Within rigid-ion Morse (force field), Ca3Fe2O6 (I4/mmm) is found to have a GH of 50.69 GPa, a Hill Young's modulus EH of 134.6 GPa, a C11 of 193.3 GPa, a C12 of 158.7 GPa, a C13 of 63.64 GPa and a C33 of 224.4 GPa.